When Sc4SiTe3 (P6_3/mmc) is calculated with r2SCAN+rVV10, the magnetic moment per atom is 0.00 μ_B/atom.
We ran r2SCAN+rVV10 on SrSn3Te4 (Pm) and found that its V/N is 33.5 Å^3/atom.
When a (110)-oriented surface of Na2Pd2Sb (C2/c) is calculated with DFT (r2SCAN), the work function is 2.68 eV.
When NiZnSb (F-43m) is calculated with Meep, on r2SCAN, the wire grid polarizer contrast ratio at 248 nm is 29.3 dB and the 248 nm transmittance as a wire-grid polarizer is 47 %.
We ran r2SCAN+U on HfVO4 (P2/c) (temperature: 300) and found that its four-phonon scattering fraction for heat-carrying modes at 300 K from the Boltzmann transport equation with r2SCAN+U is 3.8 % and its phonon mean free path at 50% cumulative lattice thermal conductivity at 300 K (BTE, r2SCAN+U) is 40.4 nm.
We ran AMSET without the carriers' screening of phonons (r2SCAN's bands fitted to HSE06's, with spin-orbit coupling) on Tl2BiSbTe4 (P2/m) and found that its Fröhlich scattering rate for holes in the pristine material at 900 K is 122.0 per ps.
We ran DFT (r2SCAN) on a (0001)-oriented surface of CaNi2Si (P6_3/mmc) (ISPIN = 1) and found that its surface energy is 1.20 J/m^2.
We ran TASK on BaSrZnP2 (Cmc2_1) and found that its computed direct–fundamental bandgap difference (TASK) is 0.26 eV.